## Ag2CdSnSe2Te2 (space group No. 5)
PBEsol results
energy relative to the Fmm2 order: -5.100 meV/atom

## AgHg2InSe2S2 (space group No. 8)
HSE06 results
remark: doubtful: it includes the strain energy of another functional's geometry
energy relative to the Fmm2 order: -2.045 meV/atom

## Ag2HgSiSe2Te2 (space group No. 8), ordering with Cm symmetry, 50% of pairs unlike
PBEsol results
energy relative to the Fmm2 order: -1.867 meV/atom

## Cu2CdSnS2Se2 (space group Pc)
optB88-vdW results
remark: doubtful: it includes the strain energy of another functional's geometry
energy relative to the Fmm2 order: -2.158 meV/atom